DFT results

formula & symmetry & case & method & remark & result \\
\hline
WRuB4 & P-6m2 & - & PET-MAD-S 1.6 (machine-learned potential) & without LO-TO splitting & highest zone-center phonon 760 cm-1 \\
Ga2In2S3Se3 & Cm & neutral gallium interstitial, 30 atoms per supercell, pure elements as reference & PET-MAD-S 1.6+D3(BJ) (machine-learned potential) & - & formation energy 0.01 eV \\